{"compound": "AsBiCd₂O₆", "space_group": "Cmc2₁, orthorhombic", "method": "r²SCAN", "position of the strongest infrared absorption band [cm^-1]": 760, "intensity of the strongest infrared line [km/mol]": 666, "combined IR intensity of all vibrational modes [km/mol]": 5926, "largest ωLO among the polar modes [cm^-1]": 830}